We ran DFT-HSE06 on orthorhombic Lu(OH)₂Cl (space group Pnma, #62) and found that its calculated band gap is 6.42 eV.